Simulation summary

compound	space group	method	average distance d_avg from W to the 6 nearest atoms [angstrom]
orthorhombic W3GeO8	Immm	PBEsol	2.025
WF3	C2/m	r2SCAN+rVV10	2.054